Calculated properties

adsorbate-free GaP(110), reaction NH3(g) → NH2* + H* (dissociative adsorption; NH2 goes to the Ga atom and H to the P atom) at two bonded surface atoms (bare Ga and bare P), cell area 1.25 nm² by r²SCAN+rVV10 => newly formed N–Ga bond distance in the final state 1.86 Å, newly formed H–P bond distance in the final state 1.42 Å
clean (10-10)-oriented GaN surface, reaction NH3(g) → NH2* + H* (dissociative adsorption; NH2 goes to the Ga atom and H to the N atom) at two top atoms that face each other across a trough (bare Ga and bare N), 1.32 nm² supercell by r²SCAN+rVV10 => new N-Ga bond length in the product 1.90 Å, new H-N bond length in the product 1.04 Å